* ScZrN2 [P-3m1, trigonal]: r²SCAN modulus of elasticity in shear 164 GPa, Young modulus 399 GPa
* ordered Ba0.5Ca0.5Cu2O4 [Cmmm, orthorhombic]: r²SCAN magnetization M 0.00 Bohr magnetons per atom
* RbRhTe2 [R-3m, rhombohedral], carriers: electrons: a thermal average over PBEsol's bands (fitted to HSE06's, with spin-orbit coupling) conduction-band conductivity mass m*σ based on HSE06 band energies 0.259 m₀
* CaPbSnSe3 [P3m1, trigonal], temperature: 600, bands: hse06, carriers: electrons, doping: 19: perturbation theory (r²SCAN) AMSET input high-frequency relative permittivity 11.0